Calculated properties

orthorhombic ordered Ba0.75Sr0.25Sn2 (Pmn2_1) by HSE03 => energy of mixing from BaSn2 and SrSn2 in the Pnma structure -5.489 meV/atom
BaSr7Sn16 (Pm) by HSE => energy of mixing from BaSn2 and SrSn2 in the Pnma structure 8.573 meV/atom